First-principles data

tetragonal AlFeSi (space group I4mm, no. 107) / r2SCAN / average interband contribution to Im(ε) in the 800–2500 nm range 10
Cr2As (space group P-62m) / r2SCAN / average interband contribution to Im(ε) in the 800–2500 nm range 21
orthorhombic IrBaP (space group Cmce, no. 64) / r2SCAN / average interband contribution to Im(ε) in the 800–2500 nm range 12
orthorhombic Pt₄Ca₃Ge₄ (space group Immm, no. 71) / r2SCAN / average interband contribution to Im(ε) in the 800–2500 nm range 22